First-principles data

DFT (r2SCAN) run on Rb2NaRhI2Br4 (space group C2/m) finished: calculated band gap = 1.72 eV
GW (G0W0@HSE06) run on NaAu3TiS4 (space group P-43m) finished: calculated band gap = 1.23 eV
r²SCAN50+SOC run on KNa2AuSe2 (space group Pnnm) finished: calculated band gap = 5.64 eV
DFT (PBEsol) run on ordered SnS0.25Te0.75 (space group R-3m), under uniaxial strain of +2% in the [11-20] direction, other dimensions fixed finished: calculated band gap = 0.00 eV